At the r²SCAN level, bismuth replacing silicon (Bi_Si) in α-quartz SiO2 [P3221, #154] (spin-polarized, total moment 1 μB at charge state 0 and 0 μB at charge state -1) (remark: one vibration describes it poorly; such values missed their lab check) shows a Huang Rhys factor (charge 0, from the geometry of charge -1) of 41, an effective phonon energy (charge 0, along the 0/-1 configuration coordinate) of 25 meV, a Huang Rhys factor (charge -1, from the geometry of charge 0) of 33, an effective phonon energy (charge -1, along the 0/-1 configuration coordinate) of 28 meV and an emission width at 0 K (hole capture at charge -1) of 0.49 eV.